Simulation summary

formula, space group, system, theory, result
Ta2TiSiC4, P3m1, P3m1 order with 20% unlike pairs, v2-sregTM, electronic density of states near the Fermi level (within about 0.4 eV) 0.282 states/eV per atom
BaCaAl2O5, Cm, constrained to the SrCaAl2O5 lattice, DFT (r2SCAN), absorption edge at α = 10 μm⁻¹ 4.782 eV; R(589 nm) 10.03 %; RI at 589 nm 1.927; extinction coefficient k at 589 nm 0.000; RI at 193 nm 2.193; extinction coefficient k at 193 nm 0.198